First-principles data

Within DFT-HSE06, TiAs2O7 in P21/c is found to have a calculated minimum direct energy gap of 4.86 eV, a calculated band gap with SOC of 4.86 eV, a crystal density of 3.63 g/cm³ and a formation energy with respect to competing phases of -67 meV atom⁻¹.
Within DFT-r2SCAN, a (224̄1)-oriented hexagonal Ta-Ir-Al compound Ta₃IrAl₂ surface in No. 191 is found to have a specific surface energy of 2.55 J/m^2.